NpPd3 in Pm-3m | DFT-r2SCAN | magnitude of m$_{s}$(Np) with SOC: 3.04 μB
Nb2TeSe3 in P3m1 | r2SCAN+rVV10 | magnitude of m$_{s}$(Nb) with SOC: 0.50 μB | net μ$_{spin}$ (SOC): 1.68 μB per formula unit
RhOsCe$_{2}$As$_{2}$O$_{2}$ in P$\bar{4}$m2, tetragonal | DFT-r2SCAN | magnitude of m$_{s}$(Ce) with SOC: 0.72 μB
AmNa$_{8}$Si$_{6}$O$_{18}$ in R$\bar{3}$m, rhombohedral | DFT-r2SCAN | magnitude of m$_{s}$(Am) with SOC: 4.42 μB | net μ$_{spin}$ (SOC): 4.86 μB per formula unit
PtNi$_{4}$Nb in F$\bar{4}$3m, cubic | DFT-r2SCAN | magnitude of m$_{s}$(Ni) with SOC: 0.31 μB | net μ$_{spin}$ (SOC): 1.02 μB per formula unit
BiCmO$_{3}$ in C2/m, monoclinic | DFT-r2SCAN | size of the spin moment μ$_{S}$ per curium atom with spin-orbit interaction included: 6.23 μB
PuScLi2Se4 in P2/m, no. 10 | DFT-r2SCAN | magnitude of m$_{s}$(Pu) with SOC: 4.59 μB | net μ$_{spin}$ (SOC): 4.85 μB per formula unit
Cu$_{2}$Ir$_{3}$La in P6/mmm, hexagonal | DFT-r2SCAN | magnitude of m$_{s}$(Ir) with SOC: 0.04 μB
CdPaF6 in Fm-3m | DFT-r2SCAN | magnitude of m$_{s}$(Pa) with SOC: 0.75 μB | net μ$_{spin}$ (SOC): 0.95 μB per formula unit
PaMnCl$_{6}$ in P$\bar{3}$1m, trigonal | r2SCAN+U+rVV10 | magnitude of m$_{s}$(Mn) with SOC: 4.48 μB | magnitude of m$_{s}$(Pa) with SOC: 0.82 μB | net μ$_{spin}$ (SOC): 4.06 μB per formula unit
Np$_{2}$LaCs$_{3}$Se$_{6}$ in C2/m, monoclinic | r2SCAN+rVV10 | magnitude of m$_{s}$(Np) with SOC: 3.60 μB | net μ$_{spin}$ (SOC): 7.76 μB per formula unit
MnCr$_{3}$W$_{2}$ in R$\bar{3}$m, rhombohedral | DFT-r2SCAN | magnitude of m$_{s}$(Mn) with SOC: 2.50 μB